r2SCAN+rVV10, for its lowest face predicts that stannite-type Cu2HgSnSe4 has a γ_s of 0.41 J m⁻² and an E_vac − E_VBM for this surface of 5.03 eV.
r²SCAN gives MgInCrSe4 (Imma) an E_form of -1.0 eV/atom.
r²SCAN predicts that CuMg7In8F40 (P-1) (remark: the magnetic order is undecided) has a max. atomic moment of 0.80 μ_B, a saturation magnetic polarisation J_s of 0.02 T and an energy change from FM to the most stable non-FM ordering of 0.0 meV per magnetic atom.
r2SCAN+rVV10 predicts that the (110) surface plane of CaAu2In (Fm-3m) has an electron work function of 3.5 eV.
r²SCAN predicts that LiEuCu2P2 (P-3m1) has a max. atomic moment of 6.63 μ_B, a saturation magnetic polarisation J_s of 0.00 T, a Fermi-level spin polarization magnitude of 0.00 % and an energy change from FM to the most stable non-FM ordering of -4 meV per magnetic atom.
r²SCAN predicts that the (110) surface plane of indium fluoride (Cmcm) (another cut) has an E_surf of 0.4 J m⁻².
r2SCAN+rVV10 gives zinc orthostannate (I-42d) a V/N of 12 Å3/atom.
r2SCAN's harmonic phonons, and in part a learned potential's expansion of a structure that it relaxed and DFT didn't predicts that Ca2Si5N8 (Cc) has a band-gap ZPR with r2SCAN phonons of -477 meV, a ΔE_g(300 K) vs. the clamped-nuclei gap (r²SCAN phonons) of -567 meV and a temperature coefficient of the bandgap dE_g/dT around 300 K using r2SCAN phonons of -0.545 meV/K.
r2SCAN+U gives Ca4MnO5 (C2/m) an incompressibility of 123 GPa.
r2SCAN, against HSE06's band edges gives interstitial Ag in CaSi2O5 (P-1) a position of the defect's donor level below E_CBM of 1.87 eV, an acceptor level above the VBM of 5.07 eV and a depth ΔE of the deepest defect level from the closer of E_c and E_v of 1.87 eV.
r2SCAN+rVV10 predicts that CuAlTeS (Cc) has a density ρ of 4.68 g/cm³, an energy relative to competing phases of 43 meV per atom and an E_coh per atom of 4.00 eV/atom.
r2SCAN+rVV10 predicts that Y3Pd2 (R-3) has an incompressibility of 73 GPa.
r²SCAN gives the (100) surface plane of Tl2ZnSnSe4 (I-42m) an E_surf of 0.2 J m⁻².
r²SCAN predicts that Er2MnIr3 (P63/mmc) has an E_form of -0.9 eV/atom.
r²SCAN predicts that ZnAlAsS (Pmn2_1) has a V/N of 21 Å3/atom.
r²SCAN gives the (10-16) surface plane of Ni2TiSi (P6_3/mmc) (no spin) an E_surf of 2.5 J m⁻².
r²SCAN predicts that W15IrC16 (Fmm2) has a V/N of 10 Å3/atom.
r2SCAN+rVV10 gives ordered AlTe0.5S2.5 (P1) a V/N of 25 Å3/atom.
r²SCAN gives Y2SiSe (I41/amd) an elongation of the Wulff shape of 1.01, a flatness of the equilibrium crystal habit of 1, an average surface energy of the equilibrium crystal shape of 0.76 J m⁻², an energy of formation of a 5 nm nanocrystal of -1.357 eV/atom, a sphericity Ψ of the equilibrium particle shape of 0.83 and an area fraction of {001} facets in the Wulff shape of 30.3 %.
r2SCAN+rVV10 gives the (104) surface of Li3La4Bi8 (P-4m2) an E_surf of 0.8 J m⁻².
r²SCAN gives CrTa11N12 (C2) a density ρ of 14.37 g/cm³, an energy relative to competing phases of 66 meV per atom, an E_coh per atom of 7.44 eV/atom and a density of states at the Fermi energy of 0.04 per eV per atom.
r2SCANh predicts that CrVMoO7 (P-1) has a calculated minimum vertical gap between the valence and conduction bands of 3.36 eV, a calculated E_g (with SOC) of 3.32 eV, a density ρ of 3.73 g/cm³ and an energy relative to competing phases of 5 meV per atom.
the study of adsorption in HSE06+D4 (starting from r2SCAN's structures) predicts that the (20-1) surface plane of BiTeSe (C2/m) has an energy of adsorption of CO from the D4-corrected HSE06 hybrid functional of -0.20 eV.
r2SCAN+rVV10 gives La2InSi2 (P4/mbm) an incompressibility of 65 GPa.
the study of adsorption in HSE06+D4 (starting from r2SCAN's structures) gives the (010) surface plane of Rh6CuIn5 (Cmmm) a H* adsorption energy ΔE_ads (hybrid DFT, HSE06+D4) of -0.69 eV, an energy of adsorption of CO from the D4-corrected HSE06 hybrid functional of -2.33 eV and a hydrogen adsorption energy minus CO adsorption energy from HSE06 with the D4 dispersion correction of 1.65 eV.
HSE06 predicts that wurtz-stannite Cu2HgSiSe4 has a V/N of 23 Å3/atom.
r²SCAN gives ordered Pd3Sb0.0625P0.9375 (Cm) (no spin) a V/N of 15 Å3/atom.
r²SCAN predicts that La(CN2)F (Cmcm) has a density ρ of 4.95 g/cm³, an energy relative to competing phases of -18 meV per atom and an E_coh per atom of 6.30 eV/atom.
HSE06 predicts that indium niobate (P2/c) has a magnetic moment of 0.0 μ_B/atom.
r2SCAN+U+rVV10 gives LiNi3O4 (C2/m) a shear modulus of elasticity of 99 GPa and a modulus of elasticity in tension of 251 GPa.
HSE06 predicts that Ca24Hf3IrO32 (Pm-3m) has a calculated VBM–CBM gap of 2.0 eV.
r2SCAN+rVV10 gives MgSnBi2 (I-42d) (remark: with most of the surface rearranged) an area fraction of {001} facets in the Wulff shape of 0.9 %.